Computed values

r²SCAN+rVV10 shifted to the HSE06 gap run on monoclinic YSbSe3 [P21/m] finished: n (λ = 589 nm, E nearly ⊥ ab) = 3.20, real part of the refractive index at 589 nm with the electric field 7° off the a axis = 3.45, index of refraction for b-polarized light (589 nm) = 3.86
r²SCAN shifted to the HSE06 gap run on orthorhombic Sr2MgUS5 [Cmc21] finished: refractive index na at 589 nm = 2.54, index of refraction for b-polarized light (589 nm) = 2.32, refractive index along the c axis at 589 nm = 2.25
r²SCAN+rVV10 shifted to the HSE06 gap run on monoclinic CsNaSrCl4 [P21/m] finished: index of refraction for b-polarized light (589 nm) = 1.61, real part of the refractive index at 589 nm with the electric field 18° off the a axis = 1.62, refractive index (589 nm, 28° from c) = 1.63
r²SCAN+rVV10 shifted to the HSE06 gap run on monoclinic C15H12O2 [P21] finished: refractive index (589 nm, 46° from c) = 1.79, index of refraction for b-polarized light (589 nm) = 1.80, real part of the refractive index at 589 nm with the electric field 42° off the a axis = 1.88
r²SCAN shifted to the HSE06 gap run on tetragonal RbCuF3 [P4/mbm] finished: ordinary refractive index at 589 nm = 1.63, refractive index along the c axis at 589 nm = 1.67
r²SCAN+U shifted to the HSE06 gap run on rhombohedral Rb2Ni(CO3)2 [R-3m] finished: ordinary refractive index at 589 nm = 1.73, refractive index along the c axis at 589 nm = 1.55
r²SCAN+U shifted to the HSE06 gap run on orthorhombic MnSe2O5 [Pbcn] finished: refractive index na at 589 nm = 2.00, index of refraction for b-polarized light (589 nm) = 2.04, refractive index along the c axis at 589 nm = 1.93
r²SCAN+U+rVV10 shifted to the HSE06 gap run on tetragonal CsMnI2Br [I4cm] finished: ordinary refractive index at 589 nm = 2.10, refractive index along the c axis at 589 nm = 1.96
r²SCAN shifted to the HSE06 gap run on trigonal K3ScV2O8 [P-3m1] finished: ordinary refractive index at 589 nm = 1.89, refractive index along the c axis at 589 nm = 1.96
r²SCAN shifted to the HSE06 gap run on trigonal Sr2ZnH6 [P-3m1] finished: ordinary refractive index at 589 nm = 2.30, refractive index along the c axis at 589 nm = 2.25
r²SCAN+U shifted to the HSE06 gap run on monoclinic Cs2UMo3O12 [P2/c] finished: refractive index along the c axis at 589 nm = 2.11, index of refraction for 589 nm light polarized perpendicular to the bc-plane = 2.34, index of refraction for b-polarized light (589 nm) = 2.67
r²SCAN+rVV10 shifted to the HSE06 gap run on monoclinic InSeBr [C2/m] finished: real part of the refractive index at 589 nm with the electric field 6° off the a axis = 2.41, index of refraction for b-polarized light (589 nm) = 2.44, n (λ = 589 nm, E nearly ⊥ ab) = 2.46